An In atom (bonded to 4 O at 2.04 to 2.28 Å) in low-density a-InGaZnO4 (ρ = 5.24 g/cm³) (quenched, defect-free, sample ID 2) was studied in DFT-r2SCAN (remark: such values missed their lab check, which had only other elements; a learned potential made the glass), where its C_Q (e²qQ/h) of ¹¹⁵In equals -425 MHz and its EFG asymmetry parameter η equals 0.48.